Computed values

At the r²SCAN ΔSCF on r²SCAN+rVV10 geometries level, a C atom (bonded to 3 F and C) of intact adsorbed CF3COOH on hydroxylated α-Al2O3(0001), with 15.3 bridging OH per nm² (coverage 0.73 per nm²) (remark: its lab check passed, but had no case like this; partly dissociated, with a bond stretched by over 18%) shows a C 1s core ionization energy (relative to the vacuum level of the surface with no adsorbate, calibrated using one experimental peak) of 296.88 eV. According to HSE06 ΔSCF on r²SCAN geometries, a Ga atom (with a share of the trapped electrons; neighbours O at 1.87, 1.88 and 1.99 Å; nearest metal Ga at 2.65 Å; 2.61 Å from the defect) at an O vacancy holding one H (charge -1; as H on metal; the missing O was bonded to 1 In and 2 Ga; nearest metals Ga at 2.0 Å, In at 2.1 Å, Ga at 2.2 Å, Ga at 2.6 Å and Ga at 3.4 Å) in amorphous phase of In-Ga-Zn-O with 2:3:1 cation stoichiometry (remark: not checked against measurements; a learned potential made the glass; it may ionize in a larger cell; metals trap two of the electrons, and in HSE06 such forms are almost never as stable as charge +1; without the cell's charged background, about 0.2 eV higher per unit of positive charge) has a Ga 2p core-level binding energy shift relative to the Ga average in the defect-free film of -1.02 eV.